[r²SCAN+rVV10] BaSn4Sb2 in R-3m: elastic stiffness constant C33 = 31.4 GPa